| Crystal | Symmetry | Functional | Bulk modulus [GPa] |
|---|---|---|---|
| LuB2C2 | #127 | r²SCAN | 193 |
| Sn2Mo | #139 | r²SCAN | 136 |
| Ca2Ir3Al9 | Cmcm | r²SCAN | 120 |
| Cu2Ni5Mo | #139 | r²SCAN | 216 |